## AlN(10$\bar{1}$0) with each surface Al terminated by one F and each surface N by one H, etch step *Al + *NH + HF(g) + HF(g) → *Al-F + *NH-H + HF(g) (HF splitting its H-F bond over Al and NH, with a second HF as the proton's relay), computational cell spanning 0.93 nm² in the surface plane
r2SCAN+rVV10 results
remark: the product has a lower form
highest occupied level of the slab (after the step, with any gaseous product gone, relative to vacuum): -8.41 eV
lowest unoccupied level of the slab (after the step, with any gaseous product gone, relative to vacuum): -3.18 eV
change in the cell's outward dipole (after the step, with any gaseous product gone, from the surface before the step): 0.07 e Å

## amorphous Si$_3$N$_4$ with F and NH surface densities of 4.3 and 4.3 nm⁻², respectively, etch step (*N)2SiF2 + H(g) → (*N)SiF2• + *NH (H• breaking the Si-N back bond, from the N side; once the site has reacted with 1 HF), site starting with two Si–F bonds (1.58, 1.58 Å) and two Si–N bonds (1.72, 1.74 Å) on one Si, rupture of the 1.74 Å bond, 1.16 nm² per cell
r2SCAN+rVV10 results
remark: one patch of a glass that a learned potential made; one site of one small amorphous model; the surface is metastable, as it has a lower form
highest occupied level of the slab (before the step, relative to vacuum): -6.28 eV
lowest unoccupied level of the slab (before the step, relative to vacuum): -2.10 eV